{"formula": "tetragonal Pd6CuSn", "sg": "P4/mmm", "xc": "r2SCAN", "color coordinate L*": 83, "a* coordinate in CIELAB color space": -1, "b* (CIELAB color)": 5, "chroma C*": 5}
{"formula": "Ni6Zn2C", "sg": "P4/mmm", "xc": "r2SCAN", "C11 [GPa]": 352, "C12 [GPa]": 111, "C13 [GPa]": 160, "C33 [GPa]": 254, "C44 [GPa]": 108, "C66 [GPa]": 68.5}
{"formula": "NaBa4Bi3O", "sg": "I4/mcm", "xc": "r2SCAN+rVV10", "computed bandgap [eV]": 0.6}
{"formula": "K3NaAg2As2", "sg": "Pm", "xc": "r2SCAN+rVV10", "As 4p orbital occupancy per atom": 4.5, "DOS-weighted average of E − E_VBM over occupied As 4p states [eV]": -1.10}
{"formula": "triclinic HgNpCl5", "sg": "P-1", "xc": "r2SCAN+rVV10", "DOS-weighted average of E − E_VBM over occupied Cl 3p states [eV]": -2.34}
{"formula": "hexagonal CrV4S8", "sg": "P6_3/mmc", "xc": "r2SCAN", "electron mass m* in the basal (ab) plane [m_0]": 4.6, "electron effective mass along the c axis [m_0]": 3.0}
{"formula": "orthorhombic Cu4Si", "sg": "Imma", "xc": "r2SCAN", "heat of formation [eV per atom]": 0.0}
{"formula": "monoclinic Bi4V2O11", "sg": "C2", "xc": "r2SCAN", "Bi 6s orbital occupancy per atom": 1.8, "DOS-weighted average of E − E_VBM over occupied Bi 6s states [eV]": -8.02, "Bi 6p orbital occupancy per atom": 1.3, "DOS-weighted average of E − E_VBM over occupied Bi 6p states [eV]": -3.47, "V 3d orbital occupancy per atom": 2.9, "DOS-weighted average of E − E_VBM over occupied V 3d states [eV]": -3.61}